DFT results

| compound | system | method | remark | result |
|---|---|---|---|---|
| NiCl2 surface with (10-14) orientation | reaction Ni* + 2 Cl* + 2 Hdmae(g) → Ni vacancy + Ni(dmae)2(g) + 2 HCl(g) (dmae = 2-dimethylaminoethoxide) at a top Ni atom (originally bonded to 5 Cl), 1.44 nm² cell | ωB97M-V//r2SCAN+rVV10 | r2SCAN+rVV10 missed its lab check on which materials etch; another spin state is close in energy | overall reaction energy per atom removed 3.29 eV |
| gas-phase dissociation PH2(OtBu) → PH2 + OtBu | - | r2SCAN-D4//ωB97X-D3(BJ) | not checked against measurements | bond dissociation energy at 0 K 3.06 eV |
| single Ni adatom on Si(111), with one CH3 on each top Si atom | unreacted with the surface | rev-vdW-DF2 | the same calculation in r2SCAN+rVV10 missed its lab check; an atom lies within the surface; the program warned about an electronic state | binding energy against the free atom (positive if bound) 4.07 eV |
| a-SiO2 with a surface OH coverage of 4.1 per nm² | reaction O-H* + HfCp2Me2 → O-Hf(C5H5)2Me* + CH4 (HfCp2Me2 = bis(cyclopentadienyl)dimethylhafnium) at a full inhibitor layer of butylphosphonic acid (bound by BuPO3H2 + OH* → PC4H10O3* + H2O; 3.4 per nm²), 1.45 nm² cell, gas at 10 Pa | transition-state theory on ωB97M-V//r2SCAN+rVV10 | not checked against measurements; from a constrained structure, not a true saddle; one patch of a glass that a learned potential made; the slab has a lower form; with estimated vibrations | log10 of the rate constant of the reaction from the adsorbed state in s⁻¹ (250 °C) -18.5 |
| gas-phase dissociative electron attachment e⁻ + VMe2 → VMe⁻ + CH3 | - | CCSD(T)//ωB97X-D3(BJ) | not checked against measurements | thermochemical threshold energy at 0 K 1.76 eV |
| Cl-covered Pd(110) at a coverage of 2.3 Cl atoms/nm², starting from the clean surface | reaction Cl(g) → Cl(surface), 0.86 nm² cell | RPBE//r2SCAN+rVV10 | r2SCAN+rVV10 missed its lab check; its electronic state is in doubt; r2SCAN+rVV10's magnetism here may be an artefact | mean reaction energy (from zero up to this coverage) -2.80 eV |
| In-Ga-Zn oxide (amorphous, 1:1:2 metal atomic ratio) | Ga atom (neighbours O at 1.81, 1.88 and 1.96 Å; H at 1.57 Å; nearest metal Zn at 2.79 Å; 1.57 Å from the defect) at an O vacancy holding two H (charge 0; as two H on metals; the missing O was bonded to 1 In, 1 Ga and 2 Zn; nearest metals In at 1.9 Å, Zn at 2.4 Å, Zn at 2.4 Å, Ga at 2.7 Å and Zn at 3.4 Å) | LAK ΔSCF on r2SCAN geometries | not checked against measurements; a learned potential made the glass; includes a lasting rearrangement of the glass | core-level Ga 2p binding-energy shift (relative to its element's mean in the defect-free film) 0.04 eV |
| hexagonal La2O3 | O vacancy defect (Vac_O), charge -2, spin 1, on the O site with 4 La at a mean 2.39 Å, about C3v symmetry, nucleus: La with 7 O at 2.37 to 2.77 Å, 6.02 Å from the atom with the most spin | HSE | - | net spin on the atom (in its Voronoi cell) -0.086 electrons; net s spin on the atom (in its PAW sphere) -0.002 electrons; net p spin on the atom (in its PAW sphere) -0.005 electrons; net d spin on the atom (in its PAW sphere) -0.017 electrons; net f spin on the atom (in its PAW sphere) -0.009 electrons |